K2NiO2 (space group I4/mmm), -3.6% biaxial strain in the (001) plane, other dimensions held
functional: TASK
theoretical bandgap: 1.44 eV